DFT results

[hybrid DFT (HSE06)] N dangling bond (backed by two Si) with added F near the interface of nitrided SiO2 on Si(001), 2.0 Å into the amorphous SiO2 from interface 2 (remark: one site in one model; shallow levels aren't counted; a lower structure may be missing): stable charge across the gap of Si = 0.00 e